At the r²SCAN level, Y3BiCl12 (No. 229) (remark: doubtful: the cell and its end members may not have kept one structure) shows an alloy formation enthalpy from the Pm-3m parent compounds BiCl3 and YCl3 of 9.404 meV/atom.